{"compound": "LaY3Au2", "space_group": "Pmc21", "method": "DFT-r2SCAN", "colour CIELAB (L*)": 78, "colour CIELAB (a*)": 1, "colour CIELAB (b*)": 7, "colour CIELAB (C*)": 7}